First-principles data

- solid Ru(C8H10)(acac)2 (C8H10 has SMILES C1=CC2C=CC1CC2), P21 molecular crystal, primitive cell of 8 formula units: rev-vdW-DF2 ⟨Ru–O⟩ 2.074 Å, ⟨Ru–C⟩ 2.185 Å, intermolecular d_min(O···H) 2.28 Å, closest intermolecular H···H contact 2.05 Å, intermolecular d_min(C···H) 2.63 Å